Computed values

- ZnP2 [Pna21]: DFT (LDA) (remark: doubtful: it includes the strain energy of another functional's geometry) formation energy -0.24 eV/atom [experiment: ZnP2 (tetragonal, P41212): formation enthalpy -101.7 kJ/mol (298 K)]
- As3 Ga1 In2 [P3m1]: DFT-PBEsol formation energy -0.21 eV/atom
- Sr2In2O5 [P4/mmm]: DFT-PBEsol formation energy -2.10 eV/atom
- La4 O9 Sc2 [P-3m1]: hybrid DFT (HSE06) formation energy -3.44 eV/atom
- ordered NaTa0.75Nb0.25O3 [Im-3m]: DFT (r2SCAN) formation energy -2.83 eV/atom
- Ag1 Ca2 Pt3 [R-3m]: AM05 formation energy -0.71 eV/atom
- Cd3 Ga1 In2 P3 Se3 [Cm]: DFT (LDA) (remark: doubtful: it includes the strain energy of another functional's geometry) formation energy -0.37 eV/atom
- Hf2 N1 Ti1 [P63/mmc]: DFT (r2SCAN) formation energy -0.94 eV/atom
- Ir1 Ta2 W1 [Fm-3m]: RPA@PBEsol (remark: doubtful: it includes the strain energy of another functional's geometry) formation energy -0.32 eV/atom
- Li2 S4 Si1 Zn1 [Pmn21]: DFT (r2SCAN) formation energy -1.19 eV/atom
- BaCaMg [I4mm]: hybrid DFT (HSE06) formation energy -0.02 eV/atom
- WAlSe4 [Cmmm]: r2SCAN-L formation energy -0.37 eV/atom